Calculated properties

Formula  Symmetry  Case  Functional  Remark  Result
TiTaSi4(010) surface  P2/c, No. 13  8.6 Å film  PBE  doubtful: it includes the strain energy of another functional's geometry  surface energy 2.27 J/m2
SnBiSbTe4  R3m, No. 160  sheet, 2 layers  PBE  doubtful  ionization energy 4.76 eV
CdZnO2  P3m1, No. 156  neutral cadmium self-interstitial, 36-atom cell, from the pure elements  PET-OMAD-S (machine-learned potential)  -  defect formation energy 1.97 eV
Li2TaNbO6  R3, No. 146  palladium replacing lithium (site 2 of 2), 1 in 8  PBE  doubtful: it includes the strain energy of another functional's geometry  substitution energy 5.26 eV